Calculated properties

r²SCAN+U predicts that Be15CrO16 (#115) has a largest atomic magnetic moment of 2.73 μB, a magnetization of 0.00 T and a FM stabilisation energy against the most favourable competing order of -514 meV per magnetic atom.

r²SCAN+U predicts that Cs3MnO4 (#121) (remark: the magnetic order is undecided) has a largest atomic magnetic moment of 1.57 μB, a magnetization of 0.12 T and a FM stabilisation energy against the most favourable competing order of -0.2 meV per magnetic atom.

DFT-r2SCAN predicts that Mn5Ni (#38) has a largest atomic magnetic moment of 3.63 μB, a magnetization of 0.00 T and a spin polarization ratio at the Fermi energy (absolute value) of 0.00 %.

DFT-r2SCAN gives Fe4CoPd (#156) a largest atomic magnetic moment of 3.14 μB, a magnetization of 2.19 T, a spin polarization ratio at the Fermi energy (absolute value) of 70 % and a FM stabilisation energy against the most favourable competing order of 95 meV per magnetic atom.

r²SCAN+U predicts that MoBO4 (#141) has a largest atomic magnetic moment of 0.58 μB, a magnetization of 0.00 T and a FM stabilisation energy against the most favourable competing order of -44 meV per magnetic atom.

r²SCAN+U predicts that AlV2O4 (I41/amd) has a largest atomic magnetic moment of 1.82 μB and a FM stabilisation energy against the most favourable competing order of -194.5 meV per magnetic atom.

DFT-r2SCAN predicts that B2 CoAl has a largest atomic magnetic moment of 0.59 μB, a magnetization of 0.00 T, a spin polarization ratio at the Fermi energy (absolute value) of 0.00 % and a FM stabilisation energy against the most favourable competing order of -21 meV per magnetic atom.

DFT-r2SCAN predicts that Ba3Ir2O9 (#167) has a largest atomic magnetic moment of 0.95 μB, a magnetization of 0.00 T and a FM stabilisation energy against the most favourable competing order of -80 meV per magnetic atom.